DFT results

Q: What does HSE06+D3(BJ) give for C14H6Br2O2 in P-1, No. 2 (under an applied pressure of 6 GPa)?
A: The calculated smallest direct gap is 1.806 eV.

Q: What does MACE-MPA-0 (machine-learned potential) give for ordered Ga0.2Al0.8P0.2Sb0.8 in R3m, No. 160 (remark: without LO-TO splitting)?
A: The highest zone-center phonon frequency is 384 cm⁻¹.